DFT results

- gaseous NsBu2⁺, singlet, rearranged, cation of: di-sec-butylaminyl radical: ωB97X-D3(BJ) Hirshfeld charge on the N atom -0.02 e
- clean bixbyite In2O3(111), ligand transfer O* + SF4 → O-SF3* + F*, which hands F to a top In atom (originally bonded to 5 O), 1.78 nm² cell: RPBE//r2SCAN+rVV10 (remark: not checked against measurements; a lower path may exist; the ligand ends on another atom) activation barrier (from the adsorbed state) 0.24 eV, transition-state energy (relative to the separated reactants) 0.29 eV, overall barrier (largest rise from any state to a later one) 0.29 eV
- a-In–Ga–Zn–O with cation ratio In:Ga:Zn = 2:1:1, O atom (bonded to 2 In, 1 Ga and 1 Zn; 3.47 Å from the defect) at an O vacancy (charge 0; the missing O was bonded to 2 In and 2 Zn; nearest metals Zn at 1.6 Å, In at 1.9 Å, In at 2.2 Å, Zn at 2.4 Å and In at 3.5 Å): r2SCAN meta-GGA (remark: not checked against measurements; a learned potential made the glass; with the core hole its sign may differ) initial-state O 1s binding-energy shift (relative to its element's mean in the defect-free film) 0.62 eV, initial-state O 1s binding-energy shift (relative to the same atom without the defect) 0.23 eV
- cristobalite-like GeSe2 (I-42d, no. 122), Ge-site vanadium: DD-RSH-CAM distance from the V atom to its nearest neighbour, Se (charge -3) 2.48 Å, displacement of the V atom from the lattice site (charge -3) 0.51 Å